Compound	Symmetry	Case	Method	Remark	Result
RuSi	Pm-3m, no. 221	interstitial Cd atom (Cd<sub>i</sub>)	RPBE on r2SCAN geometries	not checked against measurements; it pushes an atom of Si off its site	heat of solution of Cd from bulk cadmium 7.60 eV
Y-doped InGaZnO<sub>4</sub> (R3m, 11.1% of Zn sites substituted, 1.4×10²¹ cm⁻³)	-	crystalline, separate Ga and Zn layers, periodic dopants (q = 0), undoped r2SCAN cell, w/o SOC	TASK on r2SCAN geometries	not checked against measurements	host-core-aligned shift of the valence band maximum (VBM) with doping -0.189 eV; band-unfolding weight of the VBM state 80 %; yttrium character of the valence band edge 0.6 %; ΔE<sub>CBM</sub> (doped minus undoped, host cores aligned) -0.028 eV; Bloch character retained by the conduction band edge 97 %; Y share of the CB edge 1.1 %
HfZrO4	Pc	W on Hf's site next to interstitial H, polar orthorhombic phase, Hf and Zr in alternate (001) planes, charge -1, spin 1, about C1 symmetry	PBEsol on HSE06 geometries	-	summed spin population Σρ(H) 0.08 electrons; summed spin population Σρ(Hf) 0.05 electrons; summed spin population Σρ(O) 0.46 electrons; summed spin population Σρ(W) 1.31 electrons; summed spin population Σρ(Zr) 0.11 electrons
gaseous TiCl4(NMe3)	-	name: tetrachloro(trimethylamine)titanium	binary-encounter-Bethe (BEB) theory on Hartree-Fock orbitals with an ωB97M-V threshold	not checked against measurements	Maxwellian EII rate coefficient at kT_e = 2 eV 3.3e-16 m³/s; Maxwellian EII rate coefficient at kT_e = 3 eV 3.4e-15 m³/s
non-crystalline InGaZnO<sub>4</sub> carrying 6.9 OH per nm² of surface	-	O atom (in ClHInO; bonded to H and In, and to Ga of the surface; donating an H bond to O) of the adsorbed product of the step O-InCl2* + H2O → O-InCl(OH)* + HCl (earlier: InCl3 monomer binds at O-H and loses Cl as HCl), adsorbate coverage of 0.86 per nm²	r2SCAN ΔSCF on r2SCAN+rVV10 geometries	its lab check passed, but had no case like this; one small patch, and a learned potential made the glass; the surface is metastable, as it has a lower form; the product may have lower forms	O 1s core-level binding energy (CLBE, from the surface's pre-adsorption vacuum level, aligned to one measured peak) 535.82 eV; ΔE<sub>B</sub>(O 1s) relative to the substrate line 1.27 eV; initial-state component of the O 1s binding energy shift with respect to the substrate line 0.24 eV; screening component of the substrate-referenced oxygen 1s binding-energy shift 1.03 eV
non-crystalline La<sub>2</sub>O<sub>3</sub>	-	one He atom	PBE0-D3(BJ) on r2SCAN+rVV10 geometries	not checked against measurements; a learned potential made the glass; in some cells counted from a lower form of the glass, or a structure isn't fully relaxed	solution energy E<sub>sol</sub> at the lowest-energy site (gas-phase reference, negative = bound, median over 5 simulation cells) 0.11 eV
AlI<sub>3</sub>(ad) → AlI<sub>2</sub>(ad) + I(ad) on Al/Ir-terminated IrAl(110) precovered with PF<sub>3</sub> at 2.9 × 10¹⁴ cm⁻²	-	surface cell area 1.02 nm²	optB88-vdW//rev-vdW-DF2	the same calculation in rev-vdW-DF2 missed its lab check on clean surfaces' barriers; the saddle has no imaginary mode on a rigid slab; the layer rearranges into a higher form than its reference, and a lower one may exist	transition-state level on the energy profile, with the gas-phase reactant as zero -2.62 eV; E<sub>TS</sub>(covered) − E<sub>TS</sub>(clean), both relative to the gas phase 0.51 eV
gaseous Ti(MeCp)I3	-	name: triiodo(methylcyclopentadienyl)titanium	G0W0@ωB97X-D3(BJ)//ωB97X-D3(BJ)	not checked against measurements	binding energy of occupied level 7, counted from the highest, with levels of like energy grouped 10.6 eV; binding energy of occupied level 8, counted from the highest, with levels of like energy grouped 10.9 eV; binding energy of occupied level 9, counted from the highest, with levels of like energy grouped 13.4 eV; binding energy of occupied level 10, counted from the highest, with levels of like energy grouped 13.7 eV; binding energy of occupied level 11, counted from the highest, with levels of like energy grouped 14.0 eV; binding energy of occupied level 12, counted from the highest, with levels of like energy grouped 14.4 eV
C<sub>2</sub>H<sub>5</sub> on the (111) surface of rhodium precovered with 9.9 fluorine atoms per nm²	-	surface cell area 1.01 nm²	rev-vdW-DF2	-	shortest C–Rh bond length between adsorbate and surface 2.12 Å; shortest H–Rh bond length between adsorbate and surface 1.84 Å; maximum C-H bond length within the adsorbate 1.17 Å; C-C bond length of the adsorbed species 1.50 Å
amorphous In-Ga-Zn-O (In:Ga:Zn = 2:1:1)	-	Ga atom (neighbours O at 1.83, 1.83 and 1.91 Å; nearest metal In at 2.97 Å; 1.81 Å from the defect) with the most spin in its sphere at an O vacancy with one H 3.2 Å away (charge 0; as H on metal; the missing O was bonded to 2 Ga and 1 Zn; the metals nearest to the vacant site are Ga at 1.8 Å, In at 1.9 Å, Zn at 1.9 Å, Ga at 3.2 Å and Ga at 3.3 Å)	DFT (r2SCAN)	not checked against measurements; a learned potential made the glass; this method's Ga and In couplings were 30 to 70% too small in two measured radicals; the isotropic part lacks core polarization; this form is never the stable one in HSE06	⁶⁹Ga isotropic hyperfine coupling constant 1645 MHz; ⁶⁹Ga principal HFCC (smallest in magnitude) 1580 MHz; ⁶⁹Ga hyperfine principal value (intermediate in magnitude) 1581 MHz; gallium-69 principal hyperfine parameter A of largest magnitude 1774 MHz
AlSb (space group F-43m) doped with 2.7×10²⁰ cm⁻³ Mg occupying 1.56% of the Al sublattice	-	periodically repeated neutral impurity, at the pure host's r2SCAN+rVV10 lattice constants, SOC not included	LAK on r2SCAN geometries	not checked against measurements	energy separation of the L valley from the lowest conduction band minimum in the undoped crystal 0.216 eV; doping-induced shift of the L valley relative to the conduction band edge -0.002 eV; position of the Γ conduction-band minimum relative to E<sub>c</sub> before doping 0.706 eV; dopant-induced change in the offset of the zone-center conduction valley from the band edge -0.022 eV
clean TiN(100) surface	-	ordered monolayer of the carboxylic acid C12H22O2 (R-COOH → RCOO* + ½ H2, R = undec-10-enyl), 3.2 molecules/nm², 2 per cell	optB88-vdW on rev-vdW-DF2 geometries	not checked against measurements	reaction energy per molecule relative to the uncoated surface and gas-phase molecules (negative = favorable) -3.48 eV
substitutional zinc (Zn_Hf) near the interface in an amorphous HfO<sub>2</sub>-on-InGaZn<sub>4</sub>O<sub>7</sub> stack, both layers amorphous	-	interface 1, depth 5.9 Å into a-HfO<sub>2</sub>, 6 oxygen neighbors	TASK	one site in one model; a metastable level in HSE06; the same calculation in HSE06 missed its lab check	thermodynamic charge-state transition energy (-1/-2) measured from the valence band top of amorphous InGaZn<sub>4</sub>O<sub>7</sub> 0.42 eV
gaseous BBr3(py)	-	name: tribromo(pyridine)boron	G0W0@ωB97X-D3(BJ)//ωB97X-D3(BJ)	not checked against measurements	binding energy of occupied level 18, counted from the highest, with levels of like energy grouped 22.1 eV; binding energy of occupied level 19, counted from the highest, with levels of like energy grouped 23.0 eV; binding energy of occupied level 20, counted from the highest, with levels of like energy grouped 23.1 eV; binding energy of occupied level 21, counted from the highest, with levels of like energy grouped 24.2 eV; binding energy of occupied level 22, counted from the highest, with levels of like energy grouped 25.8 eV; binding energy of occupied level 23, counted from the highest, with levels of like energy grouped 26.8 eV
(-111) face of monoclinic-phase HfO<sub>2</sub> hydroxylated to 2.3 terminal and 2.3 bridging OH nm⁻² with 2.3 coadsorbed H<sub>2</sub>O nm⁻²	-	C atom (bonded to 3 H and C; one of 2 alike) of intact adsorbed iPrOH, adsorbate coverage of 0.76 per nm²	HSE06 ΔSCF on r2SCAN+rVV10 geometries	not checked against measurements	C 1s chemical shift with respect to C bonded to 3 H and C in isopropyl alcohol vapor, averaged over 2 atoms -0.40 eV
clean RuAl(110)	-	C atom (bonded to 3 H and Si; one of 6 alike) of intact adsorbed SiMe3(NHSiMe3), adsorbate coverage of 1.00 per nm²	r2SCAN ΔSCF on r2SCAN+rVV10 geometries	not checked against measurements; at best metastable, as a reacted form is lower; the hole is probably overscreened in this small cell; a charge-transfer final state, so the main line may lie higher	core-level C 1s binding-energy shift (relative to C bonded to 3 H and Si in gaseous SiMe3(NHSiMe3), after adding the adsorbate-free surface's work function) 0.14 eV